Simulation summary

1. clean (110)-oriented InSb surface, neutral Ga atom on In's site, 1.80 nm² cell: ωB97M-V//r2SCAN+rVV10 (remark: r2SCAN+rVV10 missed its lab check) segregation energy from the sixth atomic layer to the top atomic layer (negative if favourable) 0.00 eV, segregation energy from the sixth atomic layer to the second atomic layer (negative if favourable) -0.01 eV, segregation energy from the sixth atomic layer to the third atomic layer (negative if favourable) -0.01 eV, segregation energy from the sixth atomic layer to the fourth atomic layer (negative if favourable) 0.00 eV